Rb5AuO2Te (space group P4/mmm) by PBEsol → bulk modulus 22 GPa
tetragonal intermetallic LaTiNi2Zn (space group I-4m2) by PBEsol → bulk modulus 107 GPa
tetragonal YSi2NbO8 (space group I-4) by PBEsol → bulk modulus 224 GPa
cubic intermetallic TaTiW2 (space group Fm-3m) by PBEsol → bulk modulus 233 GPa
LaNiCu2 (space group R3m) by PBEsol → bulk modulus 91 GPa
rhombohedral intermetallic SrPd2Zn (space group R-3m) by PBEsol → bulk modulus 58 GPa
orthorhombic intermetallic WMoRhPt (space group Pmmm) by MACE-MPA-0 (machine-learned potential) → bulk modulus 296 GPa
cubic intermetallic Hf3Ga (space group Pm-3n) by PBEsol → bulk modulus 120 GPa
rhombohedral YScO3 (yttrium scandium oxide) (space group R3c) by PBEsol → bulk modulus 156 GPa
tetragonal Ti2Ni2Cu2InAl (space group P-4m2) by PET-OMat-S (machine-learned potential) → bulk modulus 138 GPa
Cu2GeS2Se (space group Imm2) by HSE06 → bulk modulus 69 GPa
In4P2AsSb (space group R3m) by PET-OMat-S (machine-learned potential) → bulk modulus 47 GPa
Pd7Ir (space group Fm-3m) by PBEsol → bulk modulus 227 GPa
orthorhombic Cs2PtCl2Br2 (space group Pmm2) by rev-vdW-DF2 → bulk modulus 12 GPa
rhombohedral MoW3Se12 (molybdenum tungsten selenide) (space group R-3) by GFN1-xTB (tight binding) → bulk modulus 97 GPa
V6GeAs (space group Pm-3) by PET-OMat-S (machine-learned potential) → bulk modulus 163 GPa